[DD-r²SCAN] HfZrO4 (Pc), Sb on Hf's site, net spin 1 μB at charge -4 and 0 μB at charge -5 (remark: one charge is never the lowest (negative U); the same atoms are lower as another defect; an unsure charge correction; such values missed their lab check): E_abs for electron photoemission to the conduction band from q = -5 (vertical) = 2.38 eV
[DD-r²SCAN] beta-Ga2O3 (C2/m), Sr_{Ga}, on the Ga site with 6 O neighbours at a mean 2.00 Å, net spin 1 μB at charge +2 and 2 μB at charge +1 (remark: the same atoms are lower as another defect; the spin is unsure; may be a broken-symmetry spin state; the host also self-traps holes; such values missed their lab check): vertical optical transition energy for hole ionization at q = +2 = 2.31 eV
[DFT-HSE06] β-Si3N4, O_{i}-O_{N} pair, on the N site with 3 Si neighbours at a mean 1.74 Å, net spin 1 μB at charge -2 and 0 μB at charge -3 (remark: one charge is never the lowest (negative U); such energies were too low in their lab check): E_abs for electron photoemission to the conduction band from q = -3 (vertical) = 2.94 eV, vertical photoluminescence energy for hole capture at charge -3 = 2.83 eV
[DFT-r2SCAN] bixbyite In2O3 (Ia-3), Au on In's site, on the In site with 6 O neighbours at a mean 2.18 Å, net spin 1 μB at charge +1 and 0 μB at charge 0, in a metastable form at charge 0 (remark: one charge is never the lowest (negative U); such energies were too low in their lab check): E_abs for electron photoemission to the conduction band from q = 0 (vertical) = 1.46 eV